Calculated properties

crystal  symmetry  case  theory  remark  result
indium zinc oxide (amorphous, 2 In per 1 Zn)  -  O atom (bonded to 3 In and 1 Zn; 3.55 Å from the defect) at interstitial H (charge -1; as H on metal; nearest metals In at 1.9 Å, In at 2.0 Å, Zn at 2.9 Å, In at 3.1 Å and In at 3.1 Å)  HSE06 on r²SCAN geometries  such values missed their lab check; a learned potential made the glass; usually not the lowest form at this charge  C_Q(¹⁷O) -2.01 MHz
O_i near the o-HfO2(100)/a-SiO2 interface  -  0.1 Å into the orthorhombic HfO2 from interface 1, bonded to 4 Hf at charge +1, bonded to 3 Hf at charge -2  TASK  one site in one model; the defect moves or rebonds away from this site; its depth differs with its charge; the same calculation in HSE06 missed its lab check  trap energy above the o-HfO2 valence band maximum, 0/-2 transition 1.95 eV
dried amorphous SiO2 surface with strained, exposed Si and a free OH density of 1.4 nm⁻²  -  C atom (bonded to 3 H and C; one of 3 alike) of intact adsorbed tBuCOOH, areal coverage of 0.69 per square nanometer  HSE06 ΔSCF on r²SCAN+rVV10 geometries  not checked against measurements; one small patch, and a learned potential made the glass; the surface is metastable, as it has a lower form; at best metastable, as a reacted form is lower  core-level C 1s binding-energy shift (relative to C bonded to 3 H and C in gaseous tBuCOOH, a mean over 3 such atoms) 0.62 eV
hexagonal La2O3  P-3m1  N on O's site, net spin 0 μB at charge +1 and 1 μB at charge 0, in a metastable form at charge 0  HISS  one charge is never the lowest (negative U)  mass-weighted structural difference ΔQ = (Σ mi ΔR_i²)^½ between charge states +1 and 0 4.35 amu^½ Å; largest single-atom relaxation between charge states +1 and 0 0.39 Å
Ti  P63/mmc  free-standing 1.11 nm thick (10-11) film, 10 atomic layers, both faces Ti-terminated and cut 0.37 Å above the next layer, 300 K, current along [1-210]  RPBE on rescaled r²SCAN geometries  not checked against measurements; functionals differ widely on its moments  conductance per unit width in the ballistic limit (Fermi energy shifted by -0.2 eV) 8.44 G₀/nm; conductance per unit width in the ballistic limit (Fermi energy shifted by -0.1 eV) 8.56 G₀/nm; conductance per unit width in the ballistic limit (Fermi energy shifted by +0.1 eV) 7.36 G₀/nm; conductance per unit width in the ballistic limit (Fermi energy shifted by +0.2 eV) 7.34 G₀/nm
gas-phase protolysis Ir(CH2CHCHCH2)Cp + HCOOH → Ir(CH2CHCHCH2)(HCOO) + CpH  -  -  ωB97X-D3(BJ)  -  entropy of the singlet transition state relative to the separated reactants at 298 K and 1 bar -166.9 J/(mol K); vibrational zero-point component of Δ‡H on the singlet PES referenced to the separated reactants -12.7 kJ/mol
lanthanum-doped Hf0.25Zr0.75O2 in the polar Pca2_1 phase, La on 12.5% of cation sites with compensating V_O on 3.12% of O sites  -  no applied stress, random alloy modelled by one Zr21Hf7La4O62 SQS, single-domain, axis convention: 1 the longest axis, 3 parallel to P on the fluorite-referenced branch  r²SCAN+rVV10  the polar phase is strongly distorted  electronic (clamped-ion) part of the piezoelectric coefficient e33 0.41 C/m2; internal-strain contribution to the piezoelectric constant e33 -0.97 C/m2; unrelaxed-ion elastic constant C33 422 GPa
atomic H on Al(CH3)-precovered (2.0 nm⁻²) Al/Rh-terminated RhAl(110)  -  simulation cell of 1.01 nm² in the surface plane  RPBE//rev-vdW-DF2  the same calculation in rev-vdW-DF2 missed its lab check on clean surfaces  formation energy with H2(g) as the reference state -0.36 eV; adsorption energy difference from the bare surface (positive if weaker) 0.00 eV
clean monoclinic HfO2(-111) slab  -  C atom (bonded to 3 H and N; one of 6 alike) of intact adsorbed SiH(NMe2)3, areal coverage of 0.76 per square nanometer  PBEsol ΔSCF on r²SCAN+rVV10 geometries  not checked against measurements  C 1s core-level shift relative to C bonded to 3 H and N in gas-phase SiH(NMe2)3 -0.37 eV
the reaction SiH3N(CH3)2* → SiH2N(CH3)2* + H* on Si-terminated tetragonal WSi2(112) precovered with 6.4 Br per nm²  -  1.24 nm² cell  harmonic transition-state theory on rev-vdW-DF2  this method missed its lab check on clean surfaces' barriers; the surface itself rearranges; the layer has a lower arrangement that the search missed; the layer rearranges into a higher form than its reference, and a lower one may exist; DFT didn't follow the whole path; may be too fast, as any rise to the separated fragments isn't counted  log₁₀ of the forward rate constant kf (s⁻¹) at 200 °C -0.6; log₁₀ of the forward rate constant kf (s⁻¹) at 300 °C 1.2; log₁₀ of the forward rate constant kf (s⁻¹) at 400 °C 2.5
anatase (titania)  -  copper-for-titanium substitution (Cu_Ti), net spin moment: 2 μB for charge -1, 1 μB for charge -2  DD-r²SCAN  such values missed their lab check  relaxation energy in charge state -1, from the equilibrium geometry of charge state -2 1.10 eV; Huang–Rhys factor S for relaxation in charge state -1 from the geometry of charge state -2 22; ħΩ (charge -1, -1/-2 configuration coordinate) 43 meV; relaxation energy in charge state -2, from the equilibrium geometry of charge state -1 0.93 eV; Huang–Rhys factor S for relaxation in charge state -2 from the geometry of charge state -1 23; ħΩ (charge -2, -1/-2 configuration coordinate) 33 meV
Ge–Ge bond oxidation in GeH2(GeH3)-GeH3 (a germanium cluster model) by H2O2 in aqueous solution  -  1 explicit waters beyond the reactants, c(etchant) = 1 mol/L, one-step oxidation  ωB97M-V/C-PCM//B3LYP-D4  this method missed its lab check; ωB97M-V's barriers for Ge and SiGe are far above those from measured etch rates  Gibbs free energy barrier at 25 °C (largest rise from the reactants or any preceding minimum) 185.8 kJ/mol; per-bond log10 TST rate (rate in s⁻¹) for 1 M etchant at T = 25 °C -19.8
one sulfur atom introduced into the amorphous TiSi structure  -  averaged over cells, tunneling neglected  PBEsol + harmonic transition-state theory on rescaled r²SCAN geometries and vibrations  not checked against measurements; a site's energy may be too low, if the glass itself settled; a most stable site has a host atom moved to another place, and a lower one may have been missed; one hop may have a higher saddle; an unconverged hop may be higher; for H in metallic glasses such barriers are mostly above the measured ones; a learned potential made the glass; may be off by several orders of magnitude  log₁₀[D(25 °C)/(m²/s)] -54.1; log₁₀[D(100 °C)/(m²/s)] -44.6; log₁₀[D(400 °C)/(m²/s)] -27.7
RuAl(110) with 1.0 Br per nm² on its terrace  -  etch step *RuBr + *Br → RuBr2(g) (the Ru is an adatom, and takes Br from the terrace), lateral cell area of 1.00 nm²  rev-vdW-DF2//r²SCAN+rVV10  not checked against measurements; its electronic state is in doubt; r2SCAN+rVV10's magnetism here may be an artefact  ΔE_rxn (to adsorbed products) 0.22 eV
thulium-doped Hf0.5Zr0.5O2 in the polar Pca2_1 phase, Tm on 12.5% of cation sites with compensating V_O on 3.12% of O sites  -  cell relaxed to zero stress, single Hf14Zr14Tm4O62 SQS, all units switched together through Pbcm, oxygen penetrating the cation planes  r²SCAN+rVV10  not checked against measurements  polarization switching barrier 169.1 meV per formula unit; energy of the switched state relative to the initial state, with the dopant sites unchanged 19.9 meV per formula unit; half the switched polarization along c 70.5 μC/cm2
the first transition state in the aqueous cleavage of the Si-C bond of Si(CH3)(OH)2-CH3 (a cluster model of a low-k organosilicate) by water  -  3 further explicit waters, in pure water, dissociative path; at this point: Si-C breaks and 3 H transfers  B3LYP-D4/C-PCM  -  r(Si–C_leaving) 2.047 Å; imaginary frequency magnitude 1224 cm⁻¹
Ru2Al3  I4/mmm, no. 139  Os2Al3-type, (110)[1-10] shear, other stress components relaxed  RPBE  not checked against measurements  engineering shear strain at peak shear stress 17.5 %
bare Ta(110)  -  F atom (in C4F2; bonded to C; F-C 1.35 Å) of reacted hexafluorobutadiene (split into 4 × F (on Ta) and C4F2 (on Ta)), coverage 0.81 per nm²  PBEsol ΔSCF on r²SCAN+rVV10 geometries  its lab check passed, but had no case like this; other products may be lower  BE(F 1s) relative to the Fermi edge with single-line experimental calibration 685.95 eV
amorphous In-Ga-Zn oxide (In:Ga:Zn = 1:2:1)  -  In atom (neighbours O at 2.04, 2.06, 2.16, 2.33, 2.33 and 2.37 Å; nearest metal Ga at 3.16 Å), defect-free, quenched sample 8  LAK ΔSCF on r²SCAN geometries  not checked against measurements; a learned potential made the glass  In 3d XPS binding energy shift vs. the mean over In atoms in the defect-free film 0.08 eV
wurtzite zinc(II) oxide  -  lanthanum-for-zinc substitution (La_Zn), charge state +1  HSE06 (partly with r²SCAN force constants) + T-matrix  not checked against measurements; the defect's scattering is probably a little low; a charged defect's resonance can depend on the cell's size  lowest resonance frequency in phonon scattering from the phase shifts, including broad resonances 1.7 THz
intermediate in the aqueous oxidation of the Si-Si bond of SiF3-SiH2CH3 (a cluster model of carbon-doped silicon) by peracetic acid  -  3 further explicit waters, etchant at 1 mol/L, multistep oxidation; at this point: adduct  B3LYP-D4/C-PCM  -  d(Si–Si) for the bond to the leaving group 2.359 Å; new-bond length d(Si–O) 1.817 Å; entering group–reaction centre–leaving group bond angle 87 degrees
amorphous 4:2:3 indium-gallium-zinc oxide  -  Zn atom (with a share of the trapped electrons; neighbours O at 1.86, 2.00 and 2.21 Å; nearest metal In at 2.60 Å; 1.64 Å from the defect) at an O vacancy with one H 3.7 Å away (charge -1; as H on metal; the missing O was bonded to 1 In, 1 Ga and 2 Zn; the metals nearest to the vacant site are Zn at 1.6 Å, In at 2.0 Å, In at 2.2 Å, Zn at 2.3 Å and Ga at 3.0 Å)  DFT-r2SCAN  a learned potential made the glass; it may ionize in a larger cell; metals trap two of the electrons, and in HSE06 such forms are almost never as stable as charge +1  increase in s-electron count within the atomic sphere relative to the same atom without the defect 0.07
the reaction (Cp)* → cyclo[CCHCHCHCH]* + H* on Mo/N-terminated β-Mo2N(001)  -  -  RPBE//rev-vdW-DF2  -  activation barrier relative to the adsorbed reactant 0.61 eV
gallium zinc oxide (amorphous, 1 Ga per 5 Zn)  -  O atom (bonded to 1 Ga and 2 Zn; 2.75 Å from the defect) at interstitial H (charge -1; as a hydroxyl; nearest metals Zn at 2.4 Å, Ga at 2.4 Å, Zn at 2.5 Å, Zn at 2.7 Å and Zn at 2.7 Å)  DFT-r2SCAN  not checked against measurements; a learned potential made the glass; metals trap two of the electrons, and in HSE06 such forms are almost never as stable as charge +1; includes a lasting rearrangement of the glass; without the cell's charged background, about 0.2 eV higher per unit of positive charge; with the core hole its sign may differ  O 1s BE shift (initial state only) vs. mean O BE of the defect-free film -0.18 eV; initial-state O 1s core-level binding energy shift relative to the same atom in the defect-free structure -0.05 eV